TiAg2Au (P2/m) was studied in r2SCAN, where its net magnetic moment μ equals 0.00 Bohr magnetons per atom. Within r2SCAN, Sn2Ir3O10 (Cmmm) (remark: the magnetic order is undecided) is found to have a net magnetic moment μ of 0.00 Bohr magnetons per atom. trigonal Cd₂ScTaO₆ (P-31c) was studied in HSEsol, where its net magnetic moment μ equals 0.00 Bohr magnetons per atom. Li4Mn11O24 (C2/m) was studied in r2SCAN+U (remark: the magnetic order is undecided), where its net magnetic moment μ equals 0.85 Bohr magnetons per atom. Within r2SCAN, tetragonal KBaMnUO₆ (P4/nmm) is found to have a net magnetic moment μ of 0.00 Bohr magnetons per atom. Within r2SCAN, tetragonal Hf₂Si₂SbSe (P4/nmm) is found to have a net magnetic moment μ of 0.00 Bohr magnetons per atom. orthorhombic Sc₇O₆N₂ (Cmcm) was studied in r2SCAN, where its net magnetic moment μ equals 0.00 Bohr magnetons per atom. monoclinic InGa₂AlO₆ (C2/c) was studied in r2SCAN, where its net magnetic moment μ equals 0.00 Bohr magnetons per atom. Within r2SCAN, hexagonal Ra₂Ba₂CuAsS₃ (P6₃/mmc) is found to have a net magnetic moment μ of 0.00 Bohr magnetons per atom. tetragonal Mn₂SnO₆ (P4₂/mnm) was studied in r2SCAN, where its net magnetic moment μ equals 0.00 Bohr magnetons per atom. Within r2SCAN, monoclinic Ca₃N₄ (C2/m) is found to have a net magnetic moment μ of 0.00 Bohr magnetons per atom. Within r2SCAN+rVV10, Cs2Hf4Ta2N9 (C2/m) is found to have a net magnetic moment μ of 0.00 Bohr magnetons per atom. BaCd4Al12Se9S12 (Cmm2) was studied in r2SCAN+rVV10, where its net magnetic moment μ equals 0.00 Bohr magnetons per atom. monoclinic K₁₆CoMo₇O₃₂ (Pm) was studied in r2SCAN+U (remark: the magnetic order is undecided), where its net magnetic moment μ equals 0.02 Bohr magnetons per atom. Within r2SCAN, trigonal Al₃BC (P3m1) is found to have a net magnetic moment μ of 0.00 Bohr magnetons per atom. Within r2SCAN+rVV10, orthorhombic Hf₄Zr₄TlSi₈Sb₄Te₄ (Cmmm) is found to have a net magnetic moment μ of 0.00 Bohr magnetons per atom. triclinic Na₁₃Nb₄O₁₇ (P-1) was studied in r2SCAN, where its net magnetic moment μ equals 0.00 Bohr magnetons per atom. Within r2SCANh, triclinic Sr₁₆Ag₂Zr₃Ti₁₁O₄₈ (P1) is found to have a net magnetic moment μ of 0.00 Bohr magnetons per atom. tetragonal LiHfPd (P4/nmm) was studied in r2SCAN, where its net magnetic moment μ equals 0.00 Bohr magnetons per atom. trigonal TlAl₂S₃ (P-3m1) was studied in r2SCAN, where its net magnetic moment μ equals 0.00 Bohr magnetons per atom. Fe2CoSi3 (Cmmm) was studied in r2SCAN, where its net magnetic moment μ equals 0.00 Bohr magnetons per atom. Within HSE06, CaGaGeN3 (Cc) is found to have a net magnetic moment μ of 0.00 Bohr magnetons per atom. monoclinic Li₃B₁₃N₁₄ (Pm) was studied in r2SCAN+rVV10, where its net magnetic moment μ equals 0.00 Bohr magnetons per atom. Within r2SCAN, trigonal CaY₈MgSi₆O₂₆ (P3) is found to have a net magnetic moment μ of 0.00 Bohr magnetons per atom. Within r2SCAN, NiAuSn8 (C222) is found to have a net magnetic moment μ of 0.00 Bohr magnetons per atom. Within r2SCAN+rVV10, zinc blende gallium monophosphide (F-43m) is found to have a net magnetic moment μ of 0.00 Bohr magnetons per atom. monoclinic bismuth monotelluride (Pm) was studied in r2SCAN+rVV10, where its net magnetic moment μ equals 0.00 Bohr magnetons per atom. orthorhombic BaZr₂As (Cmcm) was studied in r2SCAN (remark: the magnetic order is undecided), where its net magnetic moment μ equals 0.11 Bohr magnetons per atom. Within r2SCANh, trigonal Mn₁₃Ge₂I₂₄ (P-3) (remark: the magnetic order is undecided) is found to have a net magnetic moment μ of 1.26 Bohr magnetons per atom. monoclinic Ni₅Mo₇O₂₆ (P2) was studied in r2SCAN+U+rVV10, where its net magnetic moment μ equals 0.00 Bohr magnetons per atom. Within r2SCAN+rVV10, hexagonal copper(I) arsenide (P6₃cm) is found to have a net magnetic moment μ of 0.00 Bohr magnetons per atom. monoclinic Rb₈AuMo₈Sb₇O₄₈ (C2) was studied in r2SCAN, where its net magnetic moment μ equals 0.00 Bohr magnetons per atom.